Calculated properties

Ba2LaTaO6 (space group R-3), tellurium substituting for tantalum, 1 in 4 by PBEsol -> substitution energy 7.13 eV
MgIrCoAl (space group F-43m), Zn substituting for Co, 1 in 8 by r2SCAN -> substitution energy -0.54 eV
Y5Si3 (space group P63/mcm), cadmium substituting for silicon, 1 in 18 by PET-MAD-S 1.6 (machine-learned potential) -> substitution energy 1.69 eV
InGa3P3As (space group Amm2), tin substituting for gallium (next to 1 As and 3 P), 1 in 12 by SevenNet-l3i5 (machine-learned potential) -> substitution energy 0.70 eV
NbS (space group P3m1), hafnium substituting for niobium, 1 in 18 by r²SCAN+SOC (remark: doubtful: it includes the strain energy of another functional's geometry) -> substitution energy -1.08 eV
Ba3AlO5 (space group I4/mcm), Pb substituting for Al, 1 in 8 by PET-OMAD-S (machine-learned potential) -> substitution energy 5.07 eV
cotunnite HfO2, silicon substituting for hafnium, 1 in 16 by HSE06 -> substitution energy 3.74 eV
Ca5Zn3 (space group Fmmm), magnesium substituting for zinc (site 2 of 3), 1 in 12 by PBEsol -> substitution energy 0.64 eV
Sr2Pd3 (space group C2/c), barium substituting for strontium, 1 in 12 by HSE06 -> substitution energy 0.07 eV
NiAu7 (space group Fm-3m), palladium substituting for gold (next to 10 Au and 2 Ni), 1 in 28 by PET-OMat-S (machine-learned potential) -> substitution energy -0.35 eV
Rb2Ag4S3 (space group C2/m), arsenic substituting for sulfur (site 2 of 3), 1 in 12 by HSE06 -> substitution energy 1.90 eV
Cu2CdSiSe4 (space group I-42m), antimony substituting for selenium, 1 in 16 by HSE06 (remark: doubtful: it includes the strain energy of another functional's geometry) -> substitution energy 2.06 eV